DFT results

| formula | space group | theory | Im ε_inter at ħω = 0.5 eV | Im ε_inter at ħω = 0.75 eV | Im ε_inter at ħω = 1 eV | Im ε_inter at ħω = 1.25 eV | Im ε_inter at ħω = 1.5 eV | Im ε_inter at ħω = 2 eV |
|---|---|---|---|---|---|---|---|---|
| Hf3Zr2Sn | Cmmm | r²SCAN | 78 | 63 | 49 | 38 | 28 | 16 |